Simulation summary

According to r2SCAN+rVV10, one Ne atom in amorphous TiSi2O6 (at one cell's bottleneck, in a ring of 3 Ti, 4 Si and 7 O atoms, centred 2.22 Å from the nearest atom of the undisturbed glass, closest contact Ne to O 2.40 Å, at the transition state) (remark: a learned potential made the glass) has a highest harmonic frequency from the guest-only partial Hessian of 280 cm⁻¹ and a 2nd highest harmonic eigenfrequency of the guest with the glass immobilised of 210 cm⁻¹.
According to r2SCAN+rVV10, one H2O molecule in GeSe2 in the amorphous state (at the saddle point of the hop through one cell's limiting aperture, centered 2.05 Å from the closest atom of the undeformed glass, nearest contact H–Se 2.26 Å) (remark: a learned potential made the glass; a lower path may be missing) has a 7th highest harmonic frequency from the guest-only partial Hessian of 200 cm⁻¹ and a 8th highest harmonic frequency from the guest-only partial Hessian of 110 cm⁻¹.